Simulation summary

* Sc4CS3 in I4/mmm, tetragonal: PET-OMAD-S (machine-learned potential) volume per atom 16.0 Å³/atom
* BeMgSe2 in P-4m2, tetragonal: r2SCAN+D4 me* 0.45 m₀
* TlInCl3 in R3, rhombohedral, biaxially strained by +1.5% in the (0001) plane, cell otherwise fixed: DFT (PBEsol) static k value 15.3
* CuAl2-type Ta2Ni in I4/mcm, tetragonal, +2% isotropic strain within the (100) plane: SevenNet-l3i5 (machine-learned potential) E_strain 7.050 meV atom⁻¹, direction-averaged in-plane stress σip (positive for tension) 3.491 GPa
* Y4Au3Cd in P4/mmm, tetragonal: AM05 volume per atom 23.1 Å³/atom
* ordered In0.75Al0.25Sb0.75As0.25 in Pmm2, orthorhombic: hybrid DFT (HSE06) ΔHf -0.26 eV per atom
* Cd2GaAl2 in P2/m, monoclinic: hybrid DFT (HSE06) (remark: doubtful: it includes the strain energy of another functional's geometry) ΔHf 0.17 eV per atom
* TiRu7 in P-6m2: hybrid DFT (HSE06) volume per atom 13.5 Å³/atom
* Mo4W5 in P-3m1, trigonal, using the Ta4W5 cell parameters: DFT (r2SCAN) nearest-neighbor distance averaged over all atoms 2.784 angstrom, mean distance d_avg of the 14 nearest atoms from the Mo site 2.973 angstrom
* WNi in P4/mmm, tetragonal: DFT (LDA) ΔHf 0.03 eV per atom
* Rb2CdF6 in Fm-3m: WC (remark: doubtful: a missing or small moment may come from starting with too little spin, or none) electronic DOS in a window of about ±0.2 eV centered on the Fermi energy 1.014 states/eV per atom
* Ag5Sn2 in P4/mmm: DFT (PBEsol) ΔHf 0.04 eV per atom
* MgTiRhAl in F-43m, cubic: DFT (PBEsol) C44 103.8 GPa, Poisson's ratio νH in the Hill approximation 0.300, longitudinal sound velocity vl (polycrystalline) 6.334 km s⁻¹, isotropic aggregate VS 3.385 km s⁻¹, elastic Debye temperature θD 457.1 K
* InScO2 in R-3m: MACE-MPA-0 (machine-learned potential) C44 24.58 GPa, Poisson's ratio νH in the Hill approximation 0.322, longitudinal sound velocity vl (polycrystalline) 5.343 km s⁻¹, isotropic aggregate VS 2.736 km s⁻¹, elastic Debye temperature θD 363.1 K
* H2HgF4 in C2/m, monoclinic, at a pressure of 6 GPa: GW (G₀W₀@HSE06) theoretical Eg (direct) 6.396 eV
* Be2LiGaSe4 in I-42m, tetragonal: v2-sregTM me* 0.43 m₀
* Na2H2S in C2/c: hybrid DFT (HSE06) theoretical Eg (direct) 4.858 eV
* ZrRh2 in P63/mmc, hexagonal, using the NbRh2 cell parameters: DFT (r2SCAN) phonon resistivity ρph perpendicular to c at room temperature 30.23 μΩ cm, e-ph resistivity at room temperature (I ∥ c) 14.26 μΩ cm, EPC constant λ 0.260, electron mean free path at room temperature 8.608 nm
* Sr2Cr3As2O2 in I-4m2, tetragonal, at a pressure of 8 GPa: DFT (r2SCAN) change in cell volume -8.588 %
* CaCu4In in F-43m, cubic: DFT (PBEsol) volume per atom 15.1 Å³/atom
* Ti3AuN in Pm-3m, +1% biaxial strain in the (001) plane: HISS (remark: doubtful: the cells may be in different spin or electronic states, so their differences needn't come from the stated change) electronic DOS in a window of about ±0.2 eV centered on the Fermi energy 0.232 states/eV per atom, spin polarisation near the Fermi level 9.67 %, maximum atom-resolved spin moment 0.661 μ_B, E_strain -35.69 meV atom⁻¹
* Ba2AsPS6 in R3, on the lattice of Ca2AsPS6: rVV10 lowest q = 0 optical phonon frequency ν_opt (minus sign if imaginary) -79.68 cm-1
* TaTiMn in Imma, orthorhombic: DFT (r2SCAN) electronic DOS in a window of about ±0.2 eV centered on the Fermi energy 0.644 states/eV per atom
* Rb3CuI2 in Immm, orthorhombic, +1% isotropic strain within the (001) plane: DFT (PBEsol) E_strain 0.441 meV atom⁻¹, direction-averaged in-plane stress σip (positive for tension) 0.166 GPa